Q: What does DFT (PBEsol) give for Ba2V3O9 in P21 (-0.5% biaxial strain in the (001) plane)?
A: The total magnetic moment per atom is 0.1 μ_B/atom.

Q: What does DFT (PBEsol) give for GaAl2P2Sb in P3m1?
A: The volume is 23 Å3/atom.

Task: estimate the DFT (r2SCAN) result for TiAgZn in P-6m2 (remark: without LO-TO splitting).
Answer: highest phonon wavenumber at q = 0 (without LO–TO splitting) 205 cm-1

Q: What does DFT (PBEsol) give for Al2S3 in R-3c (at 4 GPa) (remark: without LO-TO splitting)?
A: The highest phonon wavenumber at q = 0 (without LO–TO splitting) is 440 cm-1.

Q: What does DFT (PBEsol) give for CrMoAu10 in C2/m (remark: doubtful)?
A: The formation energy from the elements is 0.1 eV/atom.

Task: estimate the DFT (r2SCAN) result for MnNi4 in Immm.
Answer: volume 11 Å3/atom

Task: estimate the HISS result for NaAgAl2S4 in I-4 (+1% biaxial strain in the (001) plane).
Answer: theoretical bandgap energy 4.1 eV

Q: What does DFT (PBEsol) give for Mn2B2Si in Cmmm?
A: The volume is 8 Å3/atom.

Task: estimate the DFT (PBEsol) result for Mg3ZnSeTe3 in Pm.
Answer: average electron effective mass 0.15 mₑ

Q: What does PBEsol+D3(BJ) give for HgZn3SeTe3 in R3m (remark: without LO-TO splitting)?
A: The highest phonon wavenumber at q = 0 (without LO–TO splitting) is 241 cm-1.

Q: What does PET-OMAD-S (machine-learned potential) give for Cs3RbNa2P2 in P3m1?
A: The volume is 36 Å3/atom.

Q: What does DFT (r2SCAN) give for GeN3Cl in P21/m (remark: doubtful: it relaxed to a cell whose proportions differ from the given one's by over 8%)?
A: The volume is 18 Å3/atom.

Q: What does DFT (r2SCAN) give for MgHg2Zn3S6 in Cm?
A: The direction-averaged optical dielectric constant is 5.892 and the directionally averaged long-wavelength refractive index is 2.427.

Q: What does DFT-LDA give for ordered Si0.5Sn0.5 in Cm (at 6 GPa)?
A: The density of states within about 0.2 eV of the Fermi energy is 0.055 states/eV per atom.

Q: What does HSE06+D3 give for CdI2-type SiS2 in P-3m1?
A: The theoretical bandgap energy is 2.3 eV.

Task: estimate the DFT (PBEsol) result for Sc2ZrIn in P4/mmm.
Answer: density of states within about 0.2 eV of the Fermi energy 0.966 states/eV per atom, mean Fermi velocity ⟨v_F⟩ 2.796 10⁵ m/s, VRH shear modulus G 44.46 GPa, E_VRH 111.8 GPa, C11 132.9 GPa and C12 30.46 GPa